When GaAlIn₄P₂As₄ (space group Cm, #8) is calculated with r²SCAN, the volume is 25.6 Å³ per atom.